DFT-r2SCAN gives Pt3Ga2Sn (P21/m) a 5d-projected local density of states at the Fermi level per eV per platinum atom of 0.16, a 4s-projected local density of states at the Fermi level per eV per gallium atom of 0.046, a 4p-projected local density of states at the Fermi level per eV per gallium atom of 0.23, a 5s-projected local density of states at the Fermi level per eV per tin atom of 0.066 and a 5p-projected local density of states at the Fermi level per eV per tin atom of 0.35.
r²SCAN shifted to the HSE06 gap + SOC gives PbBe2(BO3)2 (P-1) a refractive index n (λ → ∞) of 1.84, a high-frequency dielectric constant of 3.40, a n at 589 nm of 1.88, a long-wavelength Δn of 0.053, a birefringence at 589 nm of 0.056 and a ν_d of 34.
DFT-r2SCAN gives PtSnP (P21/c) an absorptive part of the interband relative permittivity at 3 eV of 23 and an absorptive part of the interband relative permittivity at 5 eV of 10.
r²SCAN+rVV10 predicts that C4H8CdF4MoN2O4 (P3221) has a N 2p orbital occupancy per atom of 3.6, an occupied N 2p band center relative to the valence band maximum of -4.39 eV, a H 1s orbital occupancy per atom of 0.5, an occupied H 1s band center relative to the valence band maximum of -6.19 eV, a Cd 4d orbital occupancy per atom of 10 and an occupied Cd 4d band center relative to the valence band maximum of -5.92 eV.
DFT-HSE06 predicts that KRhIO6 (P312) has a calculated minimum direct band gap of 1.88 eV.
DFT-r2SCAN gives AuIn2Ga2 (P4/mbm) a 5d-projected local density of states at the Fermi level per eV per gold atom of 0.069, a 5s-projected local density of states at the Fermi level per eV per indium atom of 0.16, a 5p-projected local density of states at the Fermi level per eV per indium atom of 0.27, a 4s-projected local density of states at the Fermi level per eV per gallium atom of 0.086 and a 4p-projected local density of states at the Fermi level per eV per gallium atom of 0.34.
DFT-r2SCAN predicts that Ni20Al3B6 (Fm-3m) has a volume per atom of 10 A^3/atom.
DFT-r2SCAN gives La2RhZnIn (P21/m) an unscreened free-electron (Drude) plasma energy of 2.75 eV, a minimum principal-axis bare plasma energy ħω_p,min of 2.40 eV, a ħω of the lowest plasmon of 11.60 eV, a plasmonic quality factor −ε_1/ε_2 at 633 nm of 0.00, a solar energy absorption of an opaque layer of 42 % and a T_vis of a 10 nm film of 25 %.